| Crystal | Case | Functional | Remark | Vertical charge transition level (charge -1 to 0) above the valence-band maximum of 4H-SiC [eV] | Lattice relaxation energy following the vertical -1 → 0 transition [eV] | ΔQ = (Σ m_i ΔR_i²)^½ between charge states 0 and -1 [amu^½ Å] |
|---|---|---|---|---|---|---|
| N on C's site near the interface of SiO2 on the polar faces of 4H-SiC | 3.9 Å into the 4H-SiC from interface 1, the Si face, (0001), of 4H-SiC against SiO2, at a site bonded to 4 Si | DFT-HSE06 | one site in one model; a metastable level; a charge may be bound only by the small cell; this method missed its lab check; includes rebonding | 2.38 | 0.70 | 4.6 |